DFT results

| formula | case | theory | remark | indium-115 quadrupolar coupling C_Q [MHz] |
|---|---|---|---|---|
| InGaZnO4 with an amorphous structure | In atom (bonded to 6 O; 3.94 Å from the defect) at interstitial H (charge -1; as H on metal; nearest metals Zn at 1.7 Å, In at 1.9 Å, Zn at 2.4 Å, In at 3.1 Å and Ga at 3.5 Å) | LAK on r2SCAN geometries | such values missed their lab check, which had only other elements; a learned potential made the glass; usually not the lowest form at this charge | -151 |